Computed values

Crystal, Symmetry, Theory, E_form [eV atom⁻¹]
Sc6Rh5In, Immm, r2SCAN, -0.92
Tl3Se2S, Immm, r2SCAN+rVV10, -0.33
Y3PtAl3Si2, P-62m, r2SCAN, -0.94
CoP4O11, P2_1/c, r2SCAN+U, -2.23
KCoNpCl6, P312, r2SCAN+U+rVV10, -1.88
Ba2Zn4GaAl3, P-4m2, r2SCAN, -0.27
La2ScNi3Ge4, P-4m2, r2SCAN, -0.74
Cs2RbCaF5, Immm, r2SCAN, -3.31
K4PaTa3O12, Im-3m, r2SCAN, -3.00
Au8Zn3Ga2, Cmmm, r2SCAN, -0.14
MnAuZn, P-62m, r2SCAN, -0.25
CsCuBr3, C222_1, r2SCAN+U+rVV10, -1.13
Cs3RhO3, Cmcm, r2SCAN+rVV10, -1.28
CrAg7, Fm-3m, r2SCAN, 0.09
Mg5Ga4Bi, P4/mmm, r2SCAN, -0.09
Li6CoF8, Fm-3m, r2SCAN+U, -2.97
La2Ru2Al2C, C2/m, r2SCAN, -0.54
MgCo2Sn2, Pmmn, r2SCAN, 0.03
OsOF4, P2_1/c, r2SCAN+rVV10, -1.73
NaLiCd2Cl6, R3, r2SCAN, -1.64
Zr6InGa, Pm-3, r2SCAN, -0.30
Gd2AuGe, Amm2, r2SCAN, -0.90
Rb5O2F, Cmcm, r2SCAN+rVV10, -1.49
CsCeMnO3, Cmcm, r2SCAN+U, -2.53